Computed values

At the r²SCAN level, monoclinic HfPd8Ga2 (C2/m, No. 12) shows an absorption cross section per unit volume of a small sphere in water from 400 to 700 nm of 15 μm²/μm³ and an absorption cross section per unit volume of a small sphere in water from 700 to 1350 nm of 5.3 μm²/μm³.

At the r2SCAN+rVV10 level, trigonal K2SnAs2Se6 (P-3, No. 147) shows a hydrostatic pressure coefficient of the energy gap of 78.7 meV/GPa, a theoretical change in band gap per unit volumetric strain of -2.11 eV, a theoretical rate of change of the minimum vertical gap with the natural logarithm of volume of -2.44 eV and an inverse volume compressibility of 26.9 GPa.

According to r²SCAN, monoclinic C5H8N10 (P21, No. 4) has a r2SCAN-calculated gap in the absence of spin-orbit effects of 3.48 eV.

According to r²SCAN, hexagonal Y3Rh9Sn3Si2 (P-62m, No. 189) has a resistivity–mean free path product along the worst axis of 112 ×10⁻¹⁶ Ω m².

According to r2SCAN+rVV10, C7H6BrCl (Pna21) has a first-neighbor distance r(C–H) of 1.08 Å, a shortest C–C distance of 1.39 Å, a first-neighbor distance r(C–Cl) of 1.84 Å and a first-neighbor distance r(C–Br) of 1.90 Å.

According to r2SCAN+U+rVV10 shifted to the HSE06 gap, orthorhombic MnF5 (Pbcm, No. 57) has a theoretical onset–gap separation (E_onset − E_gap) of 0.06 eV, an optical absorption edge at 10 μm⁻¹ (direct transitions only) of 2.83 eV, a direct optical absorption coefficient α at λ = 589 nm of 0.00 per μm and an ideal solar conversion efficiency of a 0.5 micron thick PV cell without phonon-assisted absorption of 16.1 %.

According to r2SCAN+U, triclinic Na2Co(CO3)2 (P-1, No. 2) has an avg. Bader charge (Na) of 0.89 e, an avg. Bader charge (Co) of 1.50 e, an avg. Bader charge (C) of 2.36 e and an avg. Bader charge (O) of -1.33 e.

According to r2SCAN+rVV10, monoclinic Sr6As3P (P21/c, No. 14) has an avg. Bader charge (Sr) of 1.39 e, an avg. Bader charge (As) of -2.08 e and an avg. Bader charge (P) of -2.10 e.

At the r2SCAN+rVV10 level, tetragonal Ga4GeSb2Te (I-42m, No. 121) shows a band center ε_4p − E_VBM of occupied Ge states of -2.92 eV, a number of electrons in occupied 5s states per Sb atom of 1.4, a band center ε_5s − E_VBM of occupied Sb states of -9.63 eV, a number of electrons in occupied 5p states per Sb atom of 3.4, a band center ε_5p − E_VBM of occupied Sb states of -2.96 eV and a number of electrons in occupied 5s states per Te atom of 1.6.

According to r²SCAN, orthorhombic W2Co5Rh (Amm2, No. 38) has a K0 of 252 GPa.

At the r2SCAN+rVV10 level, monoclinic C10H10N6O (C2/c, No. 15) shows a hole mass 5° off the c-axis of 2.8 m_e, a hole effective mass mh* at 5° from the (100) normal of 3.2 m_e and a mh* (∥ b) of 7.5 m_e.

According to r²SCAN, tetragonal TaNb2Ru (P4/mmm, No. 123) has a real part ε1 of the complex permittivity for 633 nm light of -10 and an imaginary dielectric function ε2(633 nm) of 50.